δ′-Ti2N was studied in v2-sregTM, where its mean density of states in a window of roughly ±0.2 eV centred on E_F equals 0.435 states/eV per atom.

Within HSEsol, cubic Pd6Mg2B in Fm-3m, No. 225 is found to have a mean density of states in a window of roughly ±0.2 eV centred on E_F of 0.186 states/eV per atom.

WC-type ZrTe (+1.2% axial strain in the [11-20] direction) was studied in hybrid DFT (HSE06), where its mean density of states in a window of roughly ±0.2 eV centred on E_F equals 0.101 states/eV per atom.

CrPt2 in Immm was studied in DFT (LDA) (remark: not the ground state; doubtful), where its mean density of states in a window of roughly ±0.2 eV centred on E_F equals 0.873 states/eV per atom and its ⟨v_F⟩ equals 3.620 10⁵ m/s.

orthorhombic MnRu3 in Pmmn, No. 59 (ε_biax = -1.2% in the (001) plane) was studied in DFT (r2SCAN), where its mean density of states in a window of roughly ±0.2 eV centred on E_F equals 0.873 states/eV per atom, its strain-induced change in total energy equals 7.875 meV/atom and its average of the two in-plane principal stresses (tension taken as positive) equals -8.318 GPa.

AgZnTe2 in I-42d (+1.5% uniaxial strain along [110]) was studied in DFT (r2SCAN), where its mean density of states in a window of roughly ±0.2 eV centred on E_F equals 0.645 states/eV per atom, its strain-induced change in total energy equals 0.488 meV/atom and its axial stress under uniaxial loading (tensile positive) equals 0.476 GPa.

LaY2RhPd2Si3 in Amm2 was studied in DFT (LDA), where its mean density of states in a window of roughly ±0.2 eV centred on E_F equals 0.422 states/eV per atom.

Within DFT (r2SCAN), rhombohedral TlCoF6 in R-3, No. 148 (remark: doubtful: the average over energy may be far from the value at the Fermi level itself, and can even change the other way) is found to have a mean density of states in a window of roughly ±0.2 eV centred on E_F of 0.586 states/eV per atom.

tetragonal In5CN4 in I4/m, No. 87 (ε_biax = +2.25% in the (110) plane) was studied in DFT (r2SCAN), where its mean density of states in a window of roughly ±0.2 eV centred on E_F equals 0.473 states/eV per atom, its strain-induced change in total energy equals 11.45 meV/atom and its average of the two in-plane principal stresses (tension taken as positive) equals 6.240 GPa.

T′-La2CuO4 was studied in hybrid DFT (HSE06), where its mean density of states in a window of roughly ±0.2 eV centred on E_F equals 0.085 states/eV per atom.

orthorhombic AgScInAl in Pmmm, No. 47 (-1.5% axial strain in the [010] direction) was studied in DFT (r2SCAN), where its mean density of states in a window of roughly ±0.2 eV centred on E_F equals 0.490 states/eV per atom, its ⟨v_F⟩ equals 6.553 10⁵ m/s, its strain-induced change in total energy equals 1.553 meV/atom and its axial stress under uniaxial loading (tensile positive) equals -1.585 GPa.

hexagonal TiS in P-6m2, No. 187 (under 16 GPa pressure) was studied in LAK, where its mean density of states in a window of roughly ±0.2 eV centred on E_F equals 0.132 states/eV per atom.